The reaction B-O + H2S → B-SH + H-O of one molecule with one B-O bond in Si₂₈B₆P₄O₇₅ model of BPSG with three B and two P for every 14 Si (one reaction site chosen for a low transition state: 1.37 Å bond, attacked B 3-fold coordinated by O, leaving O linked to 1 B and 1 Si at 118° from the bond) was studied in transition-state theory on r2SCAN+rVV10 (remark: not checked against measurements; the glass is a bond-switching model; the attacked bond doesn't fully break; a higher saddle may lie on the way; no tunnelling or back reaction), where its log₁₀(k0/s⁻¹) at 25 °C, with the zero-point term absorbed into the prefactor k0 equals 12.5, its log10(k/s⁻¹) at 400 °C, with the molecule already next to the bond equals 0.7, its common logarithm of the rate per bond in s⁻¹ at sorption equilibrium with 1 bar of gas at 400 °C equals -2.9, its log₁₀(k0/s⁻¹) at 400 °C, with the zero-point term absorbed into the prefactor k0 equals 11.9, its log10(k/s⁻¹) at 900 °C, with the molecule already next to the bond equals 5.3 and its common logarithm of the rate per bond in s⁻¹ at sorption equilibrium with 1 bar of gas at 900 °C equals 0.5. Within transition-state theory on r2SCAN+rVV10, the reaction Si-Si + HBr → Si-Br + H-Si of one molecule with one Si-Si bond in glassy SiO_x at x = 1.75 (Si₄₀O₇₀ structural model) (attack at Si bearing 3 O and 1 Si, leaving Si bearing 3 O and 1 Si at 107°, 110° and 112° to the reacting bond, one 2.37 Å bond chosen for low transition-state energy) (remark: not checked against measurements; the glass is a bond-switching model; other bonds change too; no tunnelling or back reaction) is found to have a log₁₀(k0/s⁻¹) at 900 °C, with the zero-point term absorbed into the prefactor k0 of 12.6. The reaction As-Se + H2 → As-H + H-Se of one molecule with one As-Se bond in a-As₂Se₃ (local geometry of one site selected for a low transition state: As–Se 2.67 Å, As–Se–As 108°, 3 Se nearest neighbours at the attacked As, 2 As at the leaving Se) was studied in transition-state theory on r2SCAN+rVV10 (remark: not checked against measurements; a learned potential made the glass; no tunnelling or back reaction), where its log₁₀(k0/s⁻¹) at 900 °C, with the zero-point term absorbed into the prefactor k0 equals 12.1. Within transition-state theory on r2SCAN+rVV10, the reaction Si-O + NH3 → Si-NH2 + H-O of one molecule with one Si-O bond in a-HfSiO₄ (one reaction site chosen for a low transition state: 1.59 Å bond, attacked Si 4-fold coordinated by O, leaving O linked to 1 Si and 1 Hf at 117° from the bond) (remark: not checked against measurements; a learned potential made the glass; other bonds change too; includes the molecule's move from another atom, where it may react more easily; the attacked bond doesn't fully break; no tunnelling or back reaction) is found to have a log₁₀(k0/s⁻¹) at 25 °C, with the zero-point term absorbed into the prefactor k0 of 13.7, a log₁₀(k0/s⁻¹) at 400 °C, with the zero-point term absorbed into the prefactor k0 of 13.1 and a log₁₀(k0/s⁻¹) at 900 °C, with the zero-point term absorbed into the prefactor k0 of 12.9. The reaction Ge-Ge + CH3OH → Ge-OCH3 + H-Ge of one molecule with one Ge-Ge bond in a-GeSe (reacting bond 2.52 Å, picked for a low TS and a low product, attacked Ge CN = 3 Se + 1 Ge, leaving Ge CN = 2 Se + 2 Ge, angles to the bond 96°/102°/140°) was studied in transition-state theory on r2SCAN+rVV10 (remark: not checked against measurements; a learned potential made the glass; other bonds change too; a higher saddle may lie on the way; no tunnelling or back reaction), where its log₁₀(k0/s⁻¹) at 900 °C, with the zero-point term absorbed into the prefactor k0 equals 13.5. Within transition-state theory on r2SCAN+rVV10, the reaction Si-CH3 + HBr → Si-Br + CH4 of one molecule with one Si-CH3 bond in Si₄₀C₄₄H₆₀ model of a-SiC:H at 42 at% H (single Si–C bond (1.87 Å) selected for a low-lying transition state, with the Si under attack coordinated by 1 H + 3 C and the leaving C coordinated by 3 H + 1 Si, angles to the bond 107°, 112° and 114°) (remark: not checked against measurements; the glass is a bond-switching model; a higher saddle may lie on the way; no tunnelling or back reaction) is found to have a log₁₀(k0/s⁻¹) at 25 °C, with the zero-point term absorbed into the prefactor k0 of 13.2, a log10(k/s⁻¹) at 400 °C, with the molecule already next to the bond of 7.9, a common logarithm of the rate per bond in s⁻¹ at sorption equilibrium with 1 bar of gas at 400 °C of -0.2, a log₁₀(k0/s⁻¹) at 400 °C, with the zero-point term absorbed into the prefactor k0 of 13.1, a log10(k/s⁻¹) at 900 °C, with the molecule already next to the bond of 10.0 and a common logarithm of the rate per bond in s⁻¹ at sorption equilibrium with 1 bar of gas at 900 °C of 2.6. The reaction Si-O + CH3OH → Si-OCH3 + H-O of one molecule with one Si-O bond in a-La₂Si₂O₇ (attack on Si bonded to 4 O, cleaving one typical 1.66 Å bond to O that bridges 2 Si at 118°) was studied in transition-state theory on r2SCAN+rVV10 (remark: not checked against measurements; a learned potential made the glass; other bonds change too; includes the molecule's move from another atom, where it may react more easily; no tunnelling or back reaction), where its log₁₀(k0/s⁻¹) at 25 °C, with the zero-point term absorbed into the prefactor k0 equals 14.5, its log₁₀(k0/s⁻¹) at 400 °C, with the zero-point term absorbed into the prefactor k0 equals 13.6 and its log₁₀(k0/s⁻¹) at 900 °C, with the zero-point term absorbed into the prefactor k0 equals 13.4. The reaction Si-N + HCl → Si-Cl + H-N of one molecule with one Si-N bond in silicon-rich hydrogenated amorphous silicon nitride (SiN:H) with 13% H (modelled as Si52N56H16) (at one 1.71 Å bond picked as typical, with the attacked Si bonded to 4 N, and the leaving N to 3 Si at angles of 105° and 117° to the bond) was studied in transition-state theory on r2SCAN+rVV10 (remark: not checked against measurements; the glass is a bond-switching model; the attacked bond doesn't fully break; no tunnelling or back reaction), where its log₁₀(k0/s⁻¹) at 25 °C, with the zero-point term absorbed into the prefactor k0 equals 13.1, its log10(k/s⁻¹) at 400 °C, with the molecule already next to the bond equals -4.8, its common logarithm of the rate per bond in s⁻¹ at sorption equilibrium with 1 bar of gas at 400 °C equals -11.8, its log₁₀(k0/s⁻¹) at 400 °C, with the zero-point term absorbed into the prefactor k0 equals 12.6, its log10(k/s⁻¹) at 900 °C, with the molecule already next to the bond equals 2.5 and its common logarithm of the rate per bond in s⁻¹ at sorption equilibrium with 1 bar of gas at 900 °C equals -4.5.